r2SCAN with spin-orbit coupling predicts that Hg₄OF₂ [Fdd2] has a spin splitting at the valence edge in r2SCAN of 5 meV, a Rashba coefficient of the valence edge in r2SCAN of 0.10 eV Å, a share of the valence edge's spins on one axis in r2SCAN of 52 %, an overall share of the valence edge's spins on one axis in r2SCAN of 52 % and a spin splitting at the conduction edge in r2SCAN of 1 meV.
r2SCAN with spin-orbit coupling gives Lu₃Li₃Te₂O₁₂ [P1] a spin splitting at the valence edge in r2SCAN of 24 meV, a spin splitting at the conduction edge in r2SCAN of 0.000 meV, a Rashba coefficient of the conduction edge in r2SCAN of 0.01 eV Å and a valley splitting of the valence edge in r2SCAN of 24 meV.
r2SCAN with spin-orbit coupling gives HgAu2S2 [P41212] a spin splitting at the valence edge in r2SCAN of 5 meV, a Rashba coefficient of the valence edge in r2SCAN of 0.37 eV Å, a share of the valence edge's spins on one axis in r2SCAN of 82 %, an overall share of the valence edge's spins on one axis in r2SCAN of 82 % and a spin splitting at the conduction edge in r2SCAN of 2 meV.
r2SCAN with spin-orbit coupling predicts that Bi₃IrRh₂Zr₃ [Imm2] has a spin splitting at the valence edge in r2SCAN of 0.000 meV, a spin splitting at the conduction edge in r2SCAN of 4 meV, a Rashba coefficient of the conduction edge in r2SCAN of 0.18 eV Å, a share of the conduction edge's spins on one axis in r2SCAN of 98 % and an overall share of the conduction edge's spins on one axis in r2SCAN of 98 %.